Simulation summary

RuB₂(001) deposited on AlNbO₄(201̄) by r2SCAN+rVV10 (remark: this method failed a lab check: work of separation) -> work of separation W_sep 1.09 J m-2
KNbO₃/Ba₀.₅Ca₀.₅TiO₃ heterojunction on a (001) KNbO₃ substrate by a dielectric-dependent hybrid+SOC (remark: this method failed a lab check: barrier for electrons) -> conduction-band offset (Ba₀.₅Ca₀.₅TiO₃ minus KNbO₃) 0.515 eV